First-principles data

## polar orthorhombic (Pca21) Hf0.5Zr0.5O2 with Sc on 6.25% of the cation sites and compensating vacancies on 1.56% of the O sites, (111) film, +2% biaxial strain, Hf15Zr15Sc2O63 SQS cell, homogeneous polarization switching with polar and spacer layers interchanged
HSE06 on r2SCAN+rVV10 geometries results
remark: not checked against measurements
switching barrier: 31.8 meV per formula unit

## alpha-quartz SiO2 (space group P3221), Zr on Si's site next to a vacancy of Si, charge -1, spin 1/2, about C1 symmetry, nucleus: Si with 4 O at 1.59 to 1.71 Å, 2.43 Å from the atom with the most spin
r2SCAN on HSE06 geometries results
net spin on the atom (in its Voronoi cell): 0.004 electrons

## reaction HiPr-amd* → iPr-amd* + H* on Co/Si-terminated CoSi(100), HiPr-amd: N,N'-diisopropylacetamidine, iPr-amd: N,N'-diisopropylacetamidinate
rev-vdW-DF2 results
remark: not checked against measurements
reaction energy (each species adsorbed separately): -0.31 eV

## slab model of the orthorhombic Pca21 HfO2 (100) surface (free-standing, 6 cation layers), polar axis ∥ c, 1 O_ads (peroxide)/25 Å² on each face
one-shot HSE06 on r2SCAN+rVV10 orbitals and geometries results
remark: not checked against measurements; the k-mesh can miss a band edge
ionisation energy (mean of both faces): 8.33 eV
electron affinity (mean of both faces): 2.34 eV
calculated band gap (counting any surface states): 5.99 eV

## dissociation of CHI into CI and H in the gas phase
ωB97M-V//ωB97X-D3(BJ) results
remark: not checked against measurements; a ground state's spin is unsure
bond dissociation energy at 0 K: 3.52 eV

## silicon-rich hydrogenated amorphous silicon nitride (SiN:H) with 13% H (modelled as Si52N56H16), reaction Si-N + HF → Si-F + H-N of one molecule with one Si-N bond, at one 1.75 Å bond picked as typical, with the attacked Si bonded to 1 H and 3 N, and the leaving N to 3 Si at angles of 108° and 125° to the bond
r2SCAN+rVV10 results
remark: the glass is a bond-switching model
zero-point correction to the energy of the molecule beside the bond before it reacts (relative to the free gas and the empty glass): 0.07 eV

## a single Ru adatom on Ir(111) with a quarter monolayer of S
RPBE results
remark: not checked against measurements; functionals disagree on its spin; the added element's arrangement is assumed
hopping diffusion barrier in the easiest direction: 0.413 eV

## CH3CH2C_ads → CH3CHC_ads + H_ads step on the Ru/Si-terminated surface of CsCl-type RuSi(110)
harmonic transition-state theory on optB88-vdW//rev-vdW-DF2 results
remark: the same calculation in rev-vdW-DF2 missed its lab check on barriers
log10 of the forward rate constant in s⁻¹ (200 °C): 9.0
log10 of the forward rate constant in s⁻¹ (300 °C): 9.7
log10 of the forward rate constant in s⁻¹ (400 °C): 10.1
log10 of the backward rate constant in s⁻¹ (300 °C, per site at unit coverages): 9.1

## gas-phase EI fragmentation pathway CBr2 + e⁻ → CBr + Br⁺ + 2e⁻
B2GP-PLYP-D3(BJ)//ωB97X-D3(BJ) results
remark: this method's mean absolute error is over its lab check's limit
thermochemical threshold energy at 0 K: 14.30 eV

## the aqueous cleavage of the Si-Si bond of SiH3-SiH3 (a cluster model of silicon) by HF with acetic acid, 3 further explicit waters, etchant at 1 mol/L, its parts already together, direct path with no adduct
PBE0-D3(BJ)/SMD//B3LYP-D4 results
remark: this method missed its lab check
Gibbs energy barrier at 25 °C (largest rise from the reactants or any minimum reached first): 110.6 kJ/mol
log10 of the Eyring rate per bond in s⁻¹ (25 °C, 1 mol/L of preassociated etchant): -6.6

## layered Ruddlesden-Popper perovskite Sr3Hf2O7, (001) film at 0% biaxial strain, space group Cmc21, the ideal Ruddlesden-Popper cell's axes a ≤ b
PBEsol on r2SCAN+rVV10 geometries results
remark: not checked against measurements
mean Born effective charge of Sr along a: 2.42 e
mean Born effective charge of Sr along b: 2.42 e
mean Born effective charge of Sr along c: 2.62 e
mean Born effective charge of Hf along a: 5.65 e
mean Born effective charge of Hf along b: 5.65 e
mean Born effective charge of Hf along c: 5.23 e

## Gd-substituted wurtzite AlN (33.3% cation-site substitution), zero stress, single Al32Gd16N48 SQS, lowest-energy unconstrained switching path found, 48 f.u. reversed
LDA results
remark: not checked against measurements
switching barrier: 29.6 meV per formula unit

## Ga-Zn-O in the amorphous phase (Ga:Zn at. ratio 5:1), O atom (bonded to 2 Ga and 1 Zn; to 1 Ga and 2 Zn without the defect; 2.45 Å from the defect) at interstitial H (charge -1; as H on metal; nearest metals Zn at 1.7 Å, Ga at 1.7 Å, Zn at 3.1 Å, Ga at 3.2 Å and Zn at 3.2 Å)
LAK on r2SCAN geometries results
remark: such values missed their lab check; a learned potential made the glass; usually not the lowest form at this charge; includes a lasting rearrangement of the glass
quadrupole coupling C_Q of ¹⁷O: 4.38 MHz

## reaction Mo((CH3)3CN)2(N(CH3)2)2* → Mo((CH3)3CN)(N(CH3)2)2* + (CH3)3CN* on Mo(110) precovered with 1.1 (CH3)3CN per nm², simulation cell of 1.75 nm² in the surface plane
harmonic transition-state theory on optB88-vdW//rev-vdW-DF2 results
remark: the same calculation in rev-vdW-DF2 missed its lab check on clean surfaces' barriers; an adsorbed state may be short-lived; only an estimate, as no saddle converged; may be too fast, as any rise to the separated fragments isn't counted
log10 of the forward rate constant in s⁻¹ (200 °C): 7.6
log10 of the forward rate constant in s⁻¹ (300 °C): 8.7
log10 of the forward rate constant in s⁻¹ (400 °C): 9.4

## H/Si(100)-(2×1) at one H per dimer atom, reaction Si-H* + TiI4 → Si-I* + TiHI3, 10 Pa gas pressure, 1.18 nm² cell
transition-state theory on rev-vdW-DF2//r2SCAN+rVV10 results
remark: this method missed its lab check on sticking probabilities
Arrhenius activation energy of the reaction from the adsorbed state (250 °C): 0.99 eV
log10 of the rate constant of the reaction from the adsorbed state in s⁻¹ (250 °C): 2.6
log10 of the reverse rate constant in s⁻¹ (250 °C): 9.2
log10 of the reaction probability per collision (250 °C): -11.3

## zinc-blende Si0.5Ge0.5 (space group #216), W in an interstitial position, atomically ordered alloy, net magnetization 1 μB/cell (q = +1), 0 μB/cell (q = 0)
DD-r2SCAN results
mass-weighted displacement ΔQ between the charge states (+1/0): 1.52 amu^½ Å
largest displacement of an atom between the charge states (+1/0): 0.08 Å